Calculated properties

U₂Ti₃Si₄ in P2₁/c by DFT-r2SCAN → shear modulus G 75.7 GPa, Young's modulus E 182 GPa, ν 0.20, ρ 7.64 g/cm3, bulk modulus B 98.9 GPa, Ranganathan–Ostoja-Starzewski anisotropy index 0.18
BaLaMg₁₀ in Pmmm by DFT-r2SCAN → intensity reflection coefficient at 450 nm 68 %, intensity reflection coefficient at 550 nm 66 %, intensity reflection coefficient at 633 nm 68 %, intensity reflection coefficient at 650 nm 69 %
TlTaI6 in C2/c by r2SCAN+rVV10 → ⟨q_Bader⟩(Tl) 0.65 e, ⟨q_Bader⟩(Ta) 1.91 e, ⟨q_Bader⟩(I) -0.43 e
TlGaUCl₆ in P-31c by r2SCAN+U → magnetic moment at the U site 1.89 Bohr magnetons